Calculated properties

β-Al0.75In0.5Ga0.75O3/β-Al0.25Ga1.75O3 on β-Al0.25Ga1.75O3(010); a dielectric-dependent hybrid with spin–orbit coupling; conduction band lineup (second layer measured from the first layer): 0.308 eV; calculated E_g(first layer): 4.952 eV; calculated E_g(second layer): 5.310 eV
cubic cadmium selenide (110) grown on cubic cadmium sulfide (110); r2SCAN+rVV10 with HSE06 band edges (remark: this method missed its lab check); conduction band lineup (film measured from the substrate): -0.11 eV
SiH/hafnium nitride bromide van der Waals heterostructure; r2SCAN+rVV10; interlayer binding energy: 8.83 meV Å⁻²; interfacial distance: 2.688 angstrom; interface dipole potential step: 0.041 eV
tetragonal copper cadmium tin sulfide (001)/hexagonal indium nitride (10-10) interface; r2SCAN+rVV10; W_sep: 1.07 J/m^2; shortest interatomic distance across the interface: 1.91 angstrom; interfacial dipole energy: 0.03 eV
Zn(0001) on Si3N4(10−10) (β-silicon nitride structure); r2SCAN+rVV10; film–substrate separation: 2.22 angstrom
film of molybdenum on gallium arsenide (001); r2SCAN with HSE06 band edges (remark: this method failed a lab check: a barrier's change between two contacts on one III–V crystal; this method failed a lab check: a barrier's change between two nitrides or other such compounds on Si or Ge); electron barrier height: 0.72 eV; hole barrier height: 0.51 eV [observed: Mo on GaAs: Schottky barrier for electrons 0.95 eV (single crystal, (100) face, 300 K, as-deposited Mo contact, n-type 1.2e17 cm-3, C-V), Schottky barrier for holes 0.575 eV (p++ heavily doped)]
gold(001)/TiO2-terminated cubic perovskite-structured strontium titanate (001); r2SCAN+rVV10 (remark: this method failed a lab check: a work of adhesion's change between two substrates); W_sep: 0.92 J/m^2; work of adhesion (capped at twice the metal surface energy): 0.92 J/m^2; Young's contact angle: 110 degrees
tetragonal HfSiS(001)/indium monoselenide (0001) [P-6m2] interface; r2SCAN+rVV10 (remark: this method failed a lab check: work of separation); W_sep: 0.30 J/m^2
gallium nitride/Hf0.7B0.3O1.59N0.18 interface; dielectric-dependent PBE0 (remark: a learned potential made the glass); calculated dielectric film band gap (E_g): 5.708 eV
alumina/Al3Hf interface; r2SCAN with HSE06 band edges (remark: a learned potential made the glass; doubtful); hole barrier height: 4.73 eV
two-layer NbO2I; r2SCAN+rVV10 (remark: this method failed a lab check: normal stiffness); normal traction–separation stiffness: 40.9 GPa/nm
germanium/Ge0.59375Si0.40625 heterojunction, (001) orientation, at the in-plane lattice constant of Si; HSE06 with spin–orbit coupling; conduction band lineup (second layer measured from the first layer): -0.181 eV; valence band lineup (first layer measured from the second layer): 0.439 eV; calculated E_g(first layer): 0.455 eV; calculated E_g(second layer): 0.713 eV